Ir3Li (space group Imm2, orthorhombic)
functional: DFT-HSE06
remark: not checked against measurements
ballistic conductance per unit area across the (111) plane: 1.08 ×10¹⁵ S/m²
⟨G/A⟩ in the ballistic limit, averaged over all plane normals: 0.946 ×10¹⁵ S/m²

gas-phase dissociative ionization e⁻ + Cu(hfac)2 → Cu(hfac) + hfac⁺ (rearranged) + 2 e⁻, hfac: hexafluoroacetylacetonato
functional: PBE0-D3(BJ)//ωB97X-D3(BJ)
remark: not checked against measurements
0 K thermochemical limit for the reaction: 13.37 eV